Computed values

Task: estimate the RPBE//rev-vdW-DF2 result for the reaction CHCHCHC* + O* → CCHCHC* + OH* on Rh(100).
Answer: reaction barrier referenced to the separately adsorbed reactants 0.84 eV

Q: What does r²SCAN+rVV10//rev-vdW-DF2 give for Cp adsorbed on Si-terminated Mo5Si3(110) (remark: the same calculation in rev-vdW-DF2 missed its lab check)?
A: The reaction energy of formation from gaseous CH4 and gaseous H2 is 5.90 eV.

Task: estimate the r²SCAN on r²SCAN+rVV10 geometries result for an unsupported 6-cation-layer (001) slab cleaved from ferroelectric o-HfO2 (Pca21) (spontaneous polarization along c, (1×2) supercell, 1 O²⁻/52 Å² shifted from the − face to the + face) (remark: not checked against measurements; it may have no barrier to the lower form; only metastable).
Answer: surface energy per unit area (mean of both faces) 2.06 J m⁻², ΔE vs. bulk monoclinic (P21/c) 621.6 meV per cation and vacuum level of the positively polarized surface relative to the negatively polarized surface -0.52 eV

Q: What does r²SCAN+rVV10 give for the reaction O-AlMeCl* + OH → O-AlCl(CH2)* + H2O (hydrogen abstraction by a radical; following O-H* + AlMe2Cl → O-AlMeCl* + CH4; the grafted Al is bonded to one O and one OH of the surface) on (101) face of α-cristobalite (SiO2) bearing 4.9 single silanols (≡Si–OH) per square nanometre (slab area 1.63 nm² per cell)?
A: The ZPE correction to the reaction energy from separated reactants to separated products is 0.00 eV.